First-principles data

γ-lead tetragermanate, neutral hydrogen at an interstitial site (Hᵢ), relative to the pure elements, supercell of 28 atoms by SCAN (remark: doubtful: it includes the strain energy of another functional's geometry) → formation enthalpy 1.6 eV
Ba₂Au₃Si (Pmm2, no. 25), neutral silicon-on-gold antisite (Si_Au) (next to 3 Au), relative to the pure elements, supercell of 24 atoms by PET-OMAD-S (machine-learned potential) → formation enthalpy 0.0 eV
Co₇NiB₈ (Pm, no. 6), neutral boron monovacancy (V_B) (site 3 of 8), relative to the pure elements, supercell of 32 atoms by r2SCAN+rVV10 → formation enthalpy 1.2 eV
ScAl₅N₆ (P-4m2, no. 115), neutral hydrogen at an interstitial site (Hᵢ), relative to the pure elements, supercell of 48 atoms by vdW-DF3-opt2 → formation enthalpy 1.7 eV
LaZr2Ir2 (I4/mmm), neutral Zr vacancy, 25-atom cell, from the pure elements by r2SCAN meta-GGA → formation enthalpy 3.4 eV
Y2Ni3Cu (P63/mmc), neutral Ni vacancy, 36-atom cell, from the pure elements by r2SCAN+rVV10 (remark: doubtful: it includes the strain energy of another functional's geometry) → formation enthalpy 2.1 eV
MgRh₃Zn₂O₈ (R-3m, no. 166), neutral oxygen monovacancy (V_O) (next to 1 Mg, 2 Rh and 1 Zn), relative to the pure elements, supercell of 28 atoms by SevenNet-l3i5 (machine-learned potential) → formation enthalpy 3.2 eV
LuPtAl (Pnma, no. 62), neutral carbon at an interstitial site (Cᵢ), relative to the pure elements, supercell of 24 atoms by HSE06 hybrid DFT (remark: doubtful: it includes the strain energy of another functional's geometry) → formation enthalpy 1.7 eV
In8Te4Se3S (Pm), neutral In vacancy (site 6 of 8), 32-atom cell, from the pure elements by MACE-MPA-0+D3(BJ) (machine-learned potential) → formation enthalpy 2.3 eV
HfPt₉Zn₂ (P4/mmm, no. 123), neutral platinum monovacancy (V_Pt) (site 4 of 4), relative to the pure elements, supercell of 24 atoms by HSE06 hybrid DFT (remark: doubtful: it includes the strain energy of another functional's geometry) → formation enthalpy 1.9 eV
Mg₆ZnAl (C2/m, no. 12), neutral zinc self-interstitial (Znᵢ), relative to the pure elements, supercell of 32 atoms by DFT (PBEsol) → formation enthalpy 0.8 eV
Ni₃InSnSe₂ (R-3m, no. 166), neutral selenium monovacancy (V_Se), relative to the pure elements, supercell of 28 atoms by DFT (PBEsol) → formation enthalpy 2.1 eV